Simulation summary

Al4Zr2C5 in R-3m by LDA -> electronic DOS in a window of about ±0.4 eV centered on the Fermi energy 0.170 states/eV per atom
Ca2RhNiGe2 in P-4m2 by PBEsol -> electronic DOS in a window of about ±0.4 eV centered on the Fermi energy 0.739 states/eV per atom
ordered LaZr0.25Ti0.75Si in I-42m by PBEsol -> electronic DOS in a window of about ±0.4 eV centered on the Fermi energy 1.184 states/eV per atom, ΔE_mix vs. P4/nmm LaZrSi and P4/nmm LaTiSi 7.787 meV atom⁻¹
L12 TiAl3 in Pm-3m, tantalum substitutional on titanium (TaTi), 1 in 8 by HSE06 -> electronic DOS in a window of about ±0.4 eV centered on the Fermi energy 0.449 states/eV per atom
CrMnAs in P4/nmm, Ti substituting for Mn, 1 in 8 by HSE06 -> electronic DOS in a window of about ±0.4 eV centered on the Fermi energy 0.108 states/eV per atom, near-E_F spin polarization -33.48 %, M_tot per cell 2.968 μ_B, largest local magnetic moment (spin contribution) 4.429 μ_B
Ti3Nb3Ge4 in Amm2 by EV93 -> electronic DOS in a window of about ±0.4 eV centered on the Fermi energy 0.442 states/eV per atom
CuSn4 in Ccce by LDA (VWN) -> electronic DOS in a window of about ±0.4 eV centered on the Fermi energy 0.446 states/eV per atom
TiCu3Al2 in P63/mmc, neutral titanium monovacancy (VTi), 48-atom cell by HISS -> electronic DOS in a window of about ±0.4 eV centered on the Fermi energy 0.340 states/eV per atom